Simulation summary

When 2H-SiC (P6<sub>3</sub>mc, no. 186) (+1.2% uniaxial strain along [1-100]) is calculated with GFN1-xTB (tight binding), the total energy per atom referenced to zero strain is 1.769 meV per atom and the applied uniaxial stress (σ > 0 for tension) is 4.176 GPa. When HgSe (Pnma, no. 62) (-1.5% biaxial strain in the (100) plane) is calculated with DFT-LDA, the total energy per atom referenced to zero strain is 2.926 meV per atom and the average in-plane normal stress (+ tensile, − compressive) is -1.258 GPa. When GeSb<sub>2</sub>Te<sub>4</sub> (R3m, no. 160) (+1% biaxial strain in the (0001) plane) is calculated with rev-vdW-DF2, the total energy per atom referenced to zero strain is 1.357 meV per atom and the average in-plane normal stress (+ tensile, − compressive) is 0.693 GPa. When GaAl<sub>3</sub>N<sub>3</sub>P (Amm2, no. 38) (-1% uniaxial strain along [010]) is calculated with DFT (PBEsol), the total energy per atom referenced to zero strain is 0.866 meV per atom and the applied uniaxial stress (σ > 0 for tension) is -2.151 GPa. We ran PET-OMat-S (machine-learned potential) on NbCoSi (F-43m, no. 216) (+4.5% uniaxial strain along [111]) and found that its total energy per atom referenced to zero strain is 21.15 meV per atom and its applied uniaxial stress (σ > 0 for tension) is 9.868 GPa. We ran MACE-MPA-0 (machine-learned potential) on PdAuNiSn<sub>2</sub> (P3m1, no. 156) (-0.5% biaxial strain in the (10-10) plane) and found that its total energy per atom referenced to zero strain is 0.289 meV per atom and its average in-plane normal stress (+ tensile, − compressive) is -0.471 GPa. We ran EAM (force field) on Au<sub>4</sub>Al<sub>3</sub> (I4/mmm, no. 139) (+3.6% shear strain between [110] and [001]) (remark: doubtful: it relaxed to a cell whose proportions differ from the given one's by over 8%) and found that its total energy per atom referenced to zero strain is 2.078 meV per atom and its σ<sub>shear</sub> is 1.056 GPa. We ran r2SCAN meta-GGA on KSrRhH<sub>6</sub> (F-43m, no. 216) (+3% biaxial strain in the (110) plane) and found that its total energy per atom referenced to zero strain is 4.848 meV per atom and its average in-plane normal stress (+ tensile, − compressive) is 1.938 GPa. When CdHg<sub>2</sub>ZnTeS<sub>3</sub> (Amm2, no. 38) (+6.75% shear strain between [010] and [001]) is calculated with DFT (PBEsol), the total energy per atom referenced to zero strain is 10.12 meV per atom and the σ<sub>shear</sub> is 1.866 GPa. We ran SevenNet-l3i5 (machine-learned potential) on TaCo<sub>2</sub>B<sub>2</sub> (I4/mmm, no. 139) (-0.75% biaxial strain in the (110) plane) and found that its total energy per atom referenced to zero strain is 1.765 meV per atom and its average in-plane normal stress (+ tensile, − compressive) is -3.916 GPa. We ran PET-MAD-S 1.6 (machine-learned potential) on WRu<sub>3</sub>Si<sub>4</sub> (R3, no. 146) (+2.25% shear strain between [11-20] and [1-100]) and found that its total energy per atom referenced to zero strain is 2.131 meV per atom and its σ<sub>shear</sub> is 2.212 GPa. When 1T-PdSe<sub>2</sub> (+1% uniaxial strain along [0001]) is calculated with MACE-MPA-0 (machine-learned potential), the total energy per atom referenced to zero strain is 0.206 meV per atom and the applied uniaxial stress (σ > 0 for tension) is 0.310 GPa. We ran DFT (PBEsol) on delafossite AgAlO<sub>2</sub> (R-3m, no. 166) (+1.5% shear strain between [0001] and [11-20]) and found that its total energy per atom referenced to zero strain is 0.157 meV per atom and its σ<sub>shear</sub> is 0.306 GPa. We ran DFT (PBEsol) on Mg3V2O8 (Cmce) (+1.2% uniaxial strain along [001]) and found that its total energy per atom referenced to zero strain is 0.788 meV per atom and its applied uniaxial stress (σ > 0 for tension) is 1.889 GPa. When RuAsP (Pmn2<sub>1</sub>, no. 31) (+3% biaxial strain in the (001) plane, other dimensions held) is calculated with PET-OMat-S+D3(BJ) (machine-learned potential), the total energy per atom referenced to zero strain is 33.66 meV per atom and the average in-plane normal stress (+ tensile, − compressive) is 10.86 GPa. When orthorhombic Cl4F4KRb3 (Amm2, orthorhombic) ([001]–[100] shear strain: +1.8%) is calculated with r2SCAN meta-GGA, the total energy per atom referenced to zero strain is 0.097 meV per atom and the σ<sub>shear</sub> is 0.072 GPa. When Cu<sub>2</sub>ZnSiSSe<sub>3</sub> (Cm, no. 8) (-0.8% biaxial strain in the (001) plane) is calculated with PET-OMat-S+D3(BJ) (machine-learned potential), the total energy per atom referenced to zero strain is 0.677 meV per atom and the average in-plane normal stress (+ tensile, − compressive) is -0.699 GPa. We ran r2SCAN+D4 on ringwoodite (Mg<sub>2</sub>SiO<sub>4</sub>) (+3% biaxial strain in the (110) plane) and found that its total energy per atom referenced to zero strain is 20.81 meV per atom and its average in-plane normal stress (+ tensile, − compressive) is 11.46 GPa. When InGaN<sub>2</sub> (P-4m2, no. 115) (+1% biaxial strain in the (100) plane) is calculated with DFT (PBEsol), the total energy per atom referenced to zero strain is 2.526 meV per atom and the average in-plane normal stress (+ tensile, − compressive) is 3.094 GPa. We ran DFT (PBEsol) on AgInGa<sub>4</sub>S<sub>4</sub>Se<sub>4</sub> (P-42m, no. 111) (+1.5% shear strain between [110] and [001]) and found that its total energy per atom referenced to zero strain is 0.317 meV per atom and its σ<sub>shear</sub> is 0.289 GPa. We ran PET-MAD-S 1.6 (machine-learned potential) on InAl<sub>3</sub>As<sub>4</sub> (P-43m, no. 215) (+1.6% uniaxial strain along [001]) and found that its total energy per atom referenced to zero strain is 1.372 meV per atom and its applied uniaxial stress (σ > 0 for tension) is 1.095 GPa. When ZnHfN<sub>2</sub> (I-42d, no. 122) (+1.6% biaxial strain in the (001) plane) is calculated with r2SCAN meta-GGA, the total energy per atom referenced to zero strain is 3.163 meV per atom and the average in-plane normal stress (+ tensile, − compressive) is 2.309 GPa. When HgSb<sub>2</sub>Se<sub>2</sub>Cl<sub>2</sub> (C2/m, no. 12) (+0.8% biaxial strain in the (001) plane) is calculated with DFT (PBEsol), the total energy per atom referenced to zero strain is 0.491 meV per atom and the average in-plane normal stress (+ tensile, − compressive) is 0.354 GPa. We ran PET-OMat-S (machine-learned potential) on Nb<sub>2</sub>MoZn (P4/mmm, no. 123) (-2.25% uniaxial strain along [110]) and found that its total energy per atom referenced to zero strain is 5.020 meV per atom and its applied uniaxial stress (σ > 0 for tension) is -4.155 GPa. We ran r2SCAN meta-GGA on tetragonal SiS<sub>2</sub> (I-42d, no. 122) (-1.6% biaxial strain in the (100) plane) and found that its total energy per atom referenced to zero strain is 3.208 meV per atom and its average in-plane normal stress (+ tensile, − compressive) is -1.397 GPa. We ran PET-MAD-S 1.6 (machine-learned potential) on chalcopyrite CdSiAs2 (I-42d) (+2% biaxial strain in the (100) plane, other dimensions held) and found that its total energy per atom referenced to zero strain is 8.037 meV per atom and its average in-plane normal stress (+ tensile, − compressive) is 2.573 GPa. When Ga2At3 (I41/amd) (+0.75% biaxial strain in the (110) plane) is calculated with DFT (PBEsol), the total energy per atom referenced to zero strain is 0.398 meV per atom and the average in-plane normal stress (+ tensile, − compressive) is 0.240 GPa. We ran MACE-MPA-0+D3(BJ) (machine-learned potential) on MgZrN<sub>2</sub> (R-3m, no. 166) (-2% biaxial strain in the (0001) plane) and found that its total energy per atom referenced to zero strain is 14.09 meV per atom and its average in-plane normal stress (+ tensile, − compressive) is -10.36 GPa. We ran TM on MgAg2SiSe4 (I-42m) (+3% uniaxial strain along [001], other dimensions held) and found that its total energy per atom referenced to zero strain is 4.566 meV per atom and its applied uniaxial stress (σ > 0 for tension) is 2.001 GPa. We ran BLYP on Li2O (Fm-3m) (+1.5% uniaxial strain along [001]) and found that its total energy per atom referenced to zero strain is 1.061 meV per atom and its applied uniaxial stress (σ > 0 for tension) is 2.954 GPa. We ran r2SCAN meta-GGA on hexagonal diamond Si (P6<sub>3</sub>/mmc, no. 194) (+1.5% shear strain between [1-100] and [0001]) and found that its total energy per atom referenced to zero strain is 0.755 meV per atom and its σ<sub>shear</sub> is 0.801 GPa. We ran r2SCAN+D3(BJ)-ATM on CdGa4P4Se (R3m) (+3.6% shear strain between [1-100] and [11-20]) and found that its total energy per atom referenced to zero strain is 4.403 meV per atom and its σ<sub>shear</sub> is 1.829 GPa.